When the (010) surface plane of KCdScTe₃ (Cmcm) is calculated with r2SCAN+rVV10, the ionization energy is 3.29 eV.

When the (101̄4) surface plane of NaAsTe₂ (R3̄m) is calculated with r2SCAN+rVV10, the ionization energy is 4.83 eV.

We ran r2SCAN+rVV10 on the (100) surface plane of CaMg₂H₆ (P4/mmm) and found that its ionization energy is 4.62 eV.

We ran r2SCAN meta-GGA on the (101̄0) surface plane of berlinite-type BPO₄ and found that its ionization energy is 9.36 eV.

When the (310) surface plane of Bi₂SiO₅ (Cmc2₁) is calculated with r2SCAN+rVV10, the ionization energy is 6.13 eV.

We ran r2SCAN+rVV10 on the (0001) surface plane of CdI2-type FeCl₂ and found that its ionization energy is 5.62 eV.

When the (010) surface plane of orpiment (As₂S₃) (P2₁/c) is calculated with r2SCAN+rVV10, the ionization energy is 6.03 eV.

When the (100) surface plane of InSI (P2₁/c) is calculated with r2SCAN meta-GGA, the ionization energy is 6.71 eV.

When the (010) surface plane of AgCdInS₃ (Cm) is calculated with r2SCAN meta-GGA, the ionization energy is 5.95 eV.

We ran r2SCAN+rVV10 on the (110) surface of Mg2ZnTe3 (Cmc21) and found that its ionization energy is 6.00 eV.

When the (110) surface of Ca3MgSe4 (P4/mmm) is calculated with r2SCAN+rVV10, the ionization energy is 5.06 eV.

When the (001) surface plane of GeTe₂ (P2₁/c) is calculated with r2SCAN+rVV10, the ionization energy is 5.25 eV.

When the (111) surface plane of antifluorite Rb₂S (Fm3̄m) is calculated with r2SCAN meta-GGA, the ionization energy is 3.02 eV.

We ran r2SCAN meta-GGA on the (213̄4) surface plane of La₃ScO₆ (R3̄) and found that its ionization energy is 4.29 eV.

When the (001) surface plane of SnClF (Pnma) is calculated with r2SCAN+rVV10, the ionization energy is 6.65 eV.

When the (110) surface plane of MgSb₂O₄ (P4₂/mbc) is calculated with r2SCAN meta-GGA, the ionization energy is 6.26 eV.